Simulation summary

Cu2Rh in I4/mmm was studied in r²SCAN+rVV10, where its mean atomic volume equals 12.2 Å³/atom.
Cd3S2Te in C2 was studied in HSE06 (remark: doubtful), where its mean atomic volume equals 25.2 Å³/atom.
Within r²SCAN, Cd4SSeTe3Zn in Cm is found to have a mean atomic volume of 30.2 Å³/atom.
Within revTPSS, CuRuZr4 in P4/mmm is found to have a mean atomic volume of 18.9 Å³/atom.
Within HSE06+D3(BJ), HgGaI4 in P-1 is found to have a mean atomic volume of 36.7 Å³/atom.
Within HSE06, GeMn2Pt in P4/mmm (-2.4% uniaxial strain along [100]) is found to have a mean atomic volume of 15.5 Å³/atom.
Within PET-OMAD-S (machine-learned potential), BiCdCl6Cs in P312 is found to have a mean atomic volume of 35.2 Å³/atom.
Al4PtRh3 in Pmmm was studied in HSE12s, where its mean atomic volume equals 13.3 Å³/atom.
AlNbO6Sr2 in P4/mmm was studied in PBEsol, where its mean atomic volume equals 12.0 Å³/atom.
Within rVV10, BrCl3I8 in P1 (-1.5% biaxial strain in the (100) plane) is found to have a mean atomic volume of 38.4 Å³/atom.
Within PET-OMat-S+D3(BJ) (machine-learned potential), AlAsSiS in P3m1 is found to have a mean atomic volume of 21.7 Å³/atom.
Within LDA, Hf6N2O in P-31m is found to have a mean atomic volume of 14.8 Å³/atom.
Within PBEsol, CaK2O4Pb in P2/m is found to have a mean atomic volume of 15.6 Å³/atom.
Within LDA, Pb2GeSn in Pmm2 is found to have a mean atomic volume of 32.2 Å³/atom.
La5O12Ta2 in C2/m was studied in r²SCAN+D3(BJ)-ATM, where its mean atomic volume equals 15.5 Å³/atom.
W2Mo2S7Se in P3m1 (+0.75% biaxial strain in the (0001) plane) was studied in HSE06+D3(BJ), where its mean atomic volume equals 17.2 Å³/atom.